First-principles data

We ran r2SCAN meta-GGA on nickel diantimonide (NiSb2) (Pnnm) and found that its width of the energy window where the principal components of Re ε differ in sign is 0.00 eV, its chroma is 1, its CIE 1976 lightness (L*) is 84, its color coordinate a* is 0.00, its b* component in CIE L*a*b* color space is 0.0 and its lowest plasma energy ħω_p over all polarisations is 4.40 eV. We ran HSE06 hybrid DFT on Ge7SiO16 (Immm) and found that its mean atomic volume is 9 Å3/atom. We ran r²SCAN, from the optical spectrum on Bi3Na4 (I4/mmm) and found that its Drude plasma frequency is 6.50 eV. We ran HSE06 hybrid DFT on wurtzite Ge0.5Si0.5 and found that its calculated minimum direct band gap is 1.09 eV. When BNH (P2_1/c) is calculated with HSE06 hybrid DFT, the calculated minimum direct band gap is 5.31 eV. When InLiF2 (I4/mcm) is calculated with r²SCAN+rVV10, the net magnetic moment μ is 0.0 μB/atom. We ran HSE06+D3 on germanium diselenide (GeSe2) (C2/c) and found that its net magnetic moment μ is 0.0 μB/atom. We ran anisotropic Eliashberg theory in PBEsol on rock-salt holmium monosulfide and found that its superconducting critical temperature Tc (anisotropic Migdal–Eliashberg) is 2.5 K. We ran DFT (PBEsol) on V2Ta3SiC (Fd-3m) and found that its rigidity modulus is 125 GPa and its modulus of elasticity in tension is 320 GPa. We ran r2SCAN meta-GGA on the (11-23) surface of Tc3H (R-3c) and found that its WF is 4.7 eV. When the (105) surface of NdNi2Sb2 (I4/mmm) (no spin) is calculated with r2SCAN meta-GGA, the WF is 3.5 eV. We ran r2SCAN meta-GGA on Fe3GaTe2 (P63/mmc) and found that its mean atomic volume is 21 Å3/atom.